Calculated properties

According to r²SCAN+rVV10, the band of the Si-H stretch of SiH bonded to Ge and two Si (one mode per cell) at the reacting site before the step H* + H* → H2(g) (at two bonded surface atoms (Ge-H and Ge-H)) on H-covered Si(110) surface (1.3 nm² cell) has an average bond length for the stretching mode of 1.494 angstrom and a longitudinal Cartesian force constant between the bonded atoms of 15.9 eV/Å². According to r²SCAN+rVV10, the band of the O-H stretch of OH bonded to Hf (one mode per cell) at the reacting site after the step Hf-O-H* + ZrCl4 → Hf-O-ZrCl3* + HCl (earlier: HfCl4 binds at O-H and loses Cl as HCl, then H2O replaces the grafted group's Cl with OH, releasing HCl (three times)) on (101) surface of α-cristobalite SiO$_{2}$ with 4.9 Q³ silanols/nm² (1.6 nm² cell) (remark: the product may have lower forms) has an average bond length for the stretching mode of 0.958 angstrom and a longitudinal Cartesian force constant between the bonded atoms of 51.3 eV/Å².